Within r2SCAN+U, Cs5Co2O7 (P-1, No. 2) is found to have a volumetric mass density of 4.57 g/cm3 and an energy relative to competing phases of 52 meV atom⁻¹.